Calculated properties

RPBE predicts that S substituting for Ni at the (110) twin boundary in MnP-type NiSi (1.47 solute atoms per nm²) (remark: not checked against measurements) has a segregation energy relative to the equivalent site in bulk NiSi (negative if bound), most stable site of -0.50 eV.